First-principles data

At the HSE06 hybrid DFT level, magnesium hafnium nitride (MgHf3N) (space group Cmcm) shows a theoretical VBM–CBM gap of 0.00 eV. According to HSE06 hybrid DFT, platinum tungsten fluoride (PtW7F48) (space group Pm) has a theoretical VBM–CBM gap of 1.60 eV.